First-principles data

formula & space group & system & functional & remark & result & experiment \\
\hline
O$_4$Pb$_3$ & Pbam & Br-for-O substitution (3-fold site), 1 in 16 & GGA-PBEsol & - & calculated max. energy gap near E$_F$ 0.599 eV; calculated occupied-unoccupied gap 0.000 eV & undoped O4Pb3 (red lead, P42/mbc): band gap 2.14 eV \\
CdI2-type S$_2$Si & P$\bar{3}$m1 & Zn-for-Si substitution, 1 in 9 & HSE06+D3(BJ) & - & calculated max. energy gap near E$_F$ 1.643 eV; calculated occupied-unoccupied gap 0.000 eV & - \\
La$_3$O$_3$Sb & P$\bar{1}$ & Si-for-Sb substitution, 1 in 4 & HSE & doubtful & calculated max. energy gap near E$_F$ 0.726 eV; total spin magnetic moment of the cell 0.000 μ_B; max. atomic spin moment m$_s$ 0.000 μ_B & - \\
C$_4$N$_3$Na & P$\bar{1}$ & - & HSEsol & - & calculated max. energy gap near E$_F$ 4.853 eV; calculated occupied-unoccupied gap 4.853 eV & - \\